Simulation summary

[r2SCAN] CsGaAs (space group P-6m2): ΔHf = -0.33 eV/atom